Crystal  Symmetry  Theory  Electron density of states mass [m_e]  Effective density of conduction states at 300 K [per cm³]  Distance to the next conduction band [eV]  Hole mass [m_e]  Hole density of states mass [m_e]  Effective density of valence states at 300 K [per cm³]
orthorhombic MgN₆Si₂Sr₄  Fddd  r2SCAN meta-GGA  0.38  6e+18  0.45  1.8  5.6  3.3e+20
monoclinic BaN₄SmTc  P2₁/m  r2SCAN meta-GGA  2.5  1e+20  0.50  2.5  3.9  1.9e+20